formula; space group; case; functional; remark; isotropic surface stress f (tensile positive) [N/m]
(0001) low-temperature phase manganese bismuth surface; -; outermost layer half a plane of Mn, subsurface Bi; DFT (r2SCAN); -; 0.8
Ge4Te3S; P2/c; (001) surface, ending in Ge over Ge and Te3S; r2SCAN+rVV10; -; 0.3
CuSb2F12; P-1; (010) surface, ending in 2 F (out of 6 F) over Sb, 4 F (out of 6 F) and Cu; r2SCAN+rVV10; -; 0.2
vanadium germanide (V7Ge); I4/mmm; (101) facet, outermost layer half a plane of Ge, subsurface V; DFT (r2SCAN); -; 1.6
yttrium magnesium carbide (Y4Mg2C); Cmmm; (110) facet, outermost layer half a plane of Y, subsurface Mg; DFT (r2SCAN); -; 0.6
(101) YB2C2 surface; P4/mbm; outermost layer half a plane of Y, subsurface BC; DFT (r2SCAN); -; 1.6
(101) zircon-type calcium chromate surface; -; outermost layer Ca, subsurface 2 O; DFT (r2SCAN); -; 0.3
(001) FeCu2SiSe4 surface; I-42m; outermost layer half a plane of Cu, subsurface 2 Se; DFT (r2SCAN); -; 0.0
cerium ruthenium boride (CeRuB2); Pnma; (100) facet, outermost layer Ru, subsurface 2 B; DFT (r2SCAN); -; 1.2
Pt-Al compound Pt8Al21; I41/a; (100) facet, outermost layer half a plane of Al, subsurface Al and Al; DFT (r2SCAN); -; 2.0
CsCl-type RhIn; Pm-3m; (111) surface, ending in half a plane of Rh over In; DFT (r2SCAN); -; 2.5
(110) ytterbium hexaboride surface; Pm-3m; outermost layer half a plane of YbB2, subsurface 2 B; DFT (r2SCAN); -; 0.2
uranium copper silicide (UCu2Si2); I4/mmm; (103) facet, outermost layer Cu, subsurface Si; DFT (r2SCAN); -; 1.0
scandium chromium iridium oxide (Sc2CrIrO8); Cmmm; (001) facet, outermost layer half a plane of CrO2, subsurface ScO2; DFT (r2SCAN); -; -0.4
Y-Mg-Au compound YMgAu4; C2/m; (11-2) facet, outermost layer YMgAu4, subsurface YMgAu4; DFT (r2SCAN); -; 1.5
Co-Mn-Sn compound Co2MnSn; Fm-3m; (110) facet, outermost layer Co2MnSn, subsurface Co2MnSn; DFT (r2SCAN); -; 0.7
Ag2ZrF6; P42/mnm; (110) surface, ending in F over 2 F; DFT (r2SCAN); -; 0.6
neodymium mercury oxide (Nd2HgO4); C2/m; (100) facet, outermost layer O, subsurface O and NdHg; DFT (r2SCAN); 4f levels left out; 1.6
(11-1) dicalcium ruthenate surface; P21/c; outermost layer O, subsurface Ca; DFT (r2SCAN); -; 0.6
(100) Mn2Y2B2C surface; C2/m; outermost layer half a plane of C, subsurface Y; DFT (r2SCAN); -; 1.0
zirconium titanium nitride (Zr2TiN); Immm; (101) facet, outermost layer Zr, subsurface TiN; DFT (r2SCAN); -; 1.3
(120) CdCu2SiS4 surface; Pmn21; outermost layer CuS, subsurface CdS and S; DFT (r2SCAN); -; -0.1
(001) La4GeAsSe2 surface; P2/m; outermost layer half a plane of AsSe, subsurface 2 La; r2SCAN+rVV10; -; -0.3
Ta-Pd compound TaPd; P4/nmm; (100) facet, outermost layer TaPd, subsurface TaPd; DFT (r2SCAN); -; 2.4